{"formula": "amorphous Al₂O₃ with 7.2×10¹⁴ OH/cm²", "case": "reaction O-H* + Hf(MeCp)2Me2 → O-Hf(MeCp)2Me* + CH4 (Hf(MeCp)2Me2 = dimethylbis(methylcyclopentadienyl)hafnium), 2.22 nm² supercell, gas pressure 10 Pa", "xc": "transition-state theory on r²SCAN+rVV10", "remark": "this method missed its lab check on sticking probabilities; one patch of a glass that a learned potential made; the slab has a lower form", "log10 of the back-reaction rate constant in s⁻¹ at 250 °C": -9.1, "log10 of the reaction probability at 250 °C": -0.2}
{"formula": "clean (110) surface of tungsten", "case": "reaction [C4H10O3P]H* + HfCp(NMe2)3 → [C4H10O3P]Hf(C5H5)(NMe2)2* + HNMe2 (HfCp(NMe2)3 = (cyclopentadienyl)tris(dimethylamido)hafnium) at a full inhibitor layer of butylphosphonic acid (bound by BuPO3H2 → PC4H10O3* + ½ H2; 5.4 per nm²), less one molecule per cell,, 1.48 nm² supercell, gas pressure 10 Pa", "xc": "transition-state theory on rev-vdW-DF2//r²SCAN+rVV10", "remark": "not checked against measurements; a higher saddle may lie on the way; a product has no bond to the surface, and might desorb; an unconfirmed saddle; the reference layer relaxed to a lower form; with estimated vibrations", "log10 of the back-reaction rate constant in s⁻¹ at 250 °C": 7.6}
{"formula": "amorphous SiO₂ with 4.1×10¹⁴ OH/cm²", "case": "reaction O-H* + HfCp2Cl2 → O-Hf(C5H5)2Cl* + HCl (HfCp2Cl2 = dichlorobis(cyclopentadienyl)hafnium), 1.45 nm² supercell, gas pressure 10 Pa", "xc": "transition-state theory on r²SCAN+rVV10", "remark": "this method missed its lab check on sticking probabilities; a lower path may exist; one patch of a glass that a learned potential made; the slab has a lower form", "log10 of the back-reaction rate constant in s⁻¹ at 250 °C": 10.5, "log10 of the reaction probability at 250 °C": -3.0}
{"formula": "clean (0001) surface of ruthenium", "case": "reaction Hf(NMe2)4 → C8H23HfN4* + H* (by C-H scission; Hf(NMe2)4 = tetrakis(dimethylamido)hafnium) at a full inhibitor layer of iodoethane (bound by EtI → C2H4* + I* + ½ H2; 2.5 per nm²), less one molecule per cell,, 1.57 nm² supercell, gas pressure 10 Pa", "xc": "transition-state theory on r²SCAN+rVV10", "remark": "not checked against measurements; no path to this product was searched; the inhibitors move aside, over an unknown barrier; with estimated vibrations", "log10 of the back-reaction rate constant in s⁻¹ at 250 °C": 4.9}
{"formula": "amorphous HfO₂ with 6.7×10¹⁴ OH/cm²", "case": "reaction [C2H5O]* + MoO2Cl2 → Cl* + [C2H5O]MoO2Cl at a full inhibitor layer of ethanol (bound by EtOH + OH* → C2H5O* + H2O; 5.9 per nm²), 1.19 nm² supercell, gas pressure 10 Pa", "xc": "transition-state theory on optB88-vdW//r²SCAN+rVV10", "remark": "not checked against measurements; from a constrained structure, not a true saddle; in the adsorbed product the ligand only bridges to the surface; one patch of a glass that a learned potential made; the constraint may raise the top; with estimated vibrations", "log10 of the back-reaction rate constant in s⁻¹ at 400 °C": 12.0}
{"formula": "clean (100)-oriented TiN surface", "case": "reaction HfCl4 → HfCl3* + Cl* at a full inhibitor layer of butanethiol (bound by BuSH → C4H9S* + ½ H2; 5.6 per nm²), 1.78 nm² supercell, gas pressure 10 Pa", "xc": "transition-state theory on r²SCAN+rVV10", "remark": "not checked against measurements; from a constrained structure, not a true saddle; other bonds change too; the inhibitors move aside, over an unknown barrier; the reference layer relaxed to a lower form; the top may be a constrained point on the way into the layer; with estimated vibrations", "log10 of the back-reaction rate constant in s⁻¹ at 250 °C": -3.2}